First-principles data

[ωB97X-D3(BJ)] gaseous Ga(OH)(Me-amd)2⁺, doublet, cation of: bis(N,N'-dimethylacetamidinato)(hydroxo)gallium: lowest Hirshfeld spin population on one N,N'-dimethylacetamidinato ligand = 0.00, highest Hirshfeld spin population on one N,N'-dimethylacetamidinato ligand = 0.98